Computed values

Compound  Symmetry  System  Method  Remark  Result
tetragonal Ce2ZnNiN  P4/mmm  -  PBEsol  without LO-TO splitting  highest optical phonon frequency at Γ 593 cm⁻¹
Mo3MnIn2C2  P3m1  -  r2SCAN  -  net magnetic moment μ 0.29 μB per atom
SrNb6O16  Amm2  -  mTASK  -  calculated smallest direct gap 3.447 eV
Eu2BiSb2  Immm  at 1 GPa  N12  -  D(E) averaged from about 0.2 eV below to about 0.2 eV above E_F 1.042 states/eV per atom; spin polarization P close to the Fermi level 64.64 %; max. atomic spin moment m_s 6.608 μB
SnSi2  P6422  -  vdW-DF3-opt1  -  calculated band gap 0.00 eV
orthorhombic ordered Mg0.2Zn0.8O  Immm  +1% biaxial strain in the (001) plane  r2SCAN  -  V/N 9.8 Å3/atom
tetragonal Fe7Ni9  I4/mmm  -  SevenNet-0 (machine-learned potential)  not the ground state; doubtful: it relaxed to a cell whose proportions differ from the given one's by over 8%  G_H 49.77 GPa; Hill-averaged Young's modulus 133.8 GPa; stiffness matrix element C11 168.7 GPa; stiffness matrix element C12 129.7 GPa; stiffness matrix element C13 119.0 GPa; stiffness matrix element C33 215.7 GPa
orthorhombic TiMo2Co  Imm2  spins up-down-up-down  r2SCAN  -  D(E) averaged from about 0.4 eV below to about 0.4 eV above E_F 0.741 states/eV per atom; max. atomic spin moment m_s 1.544 μB